DFT results

r2SCAN meta-GGA predicts that tetragonal AgSbV (P4/nmm) has an interband ε2 averaged over 800–2500 nm of 27.

r2SCAN meta-GGA predicts that orthorhombic AsC₄Zr₆ (Cmcm) has a real part of the dielectric function at 633 nm of 5.3 and an Im(ε) at 633 nm of 15.

r2SCAN meta-GGA gives hexagonal CFKO₃Zn (P6̄c2) an occupation n_2p per O atom of 4.9, an occupied O 2p band centre relative to the VBM of -3.26 eV, an occupation n_2p per F atom of 5.8 and an occupied F 2p band centre relative to the VBM of -2.54 eV.

r2SCAN meta-GGA predicts that Ba2Ni2Zn7 (P-1) has a nearest-neighbour Ni–Zn distance of 2.32 Å and a nearest-neighbour Ba–Zn distance of 3.22 Å.